r2SCAN meta-GGA run on cubic TlIrRuHf [#216], lattice fixed to that of HfRuIrAl finished: mean nearest-neighbour (NN) spacing = 2.703 Å, mean Tl-site bond distance (CN = 8) = 2.703 Å
HSE06 hybrid DFT run on Y3LuO6 [P3m1], on the lattice of La3LuO6 finished: mean nearest-neighbour (NN) spacing = 2.365 Å, mean radius of the first coordination shell around the yttrium site = 2.437 Å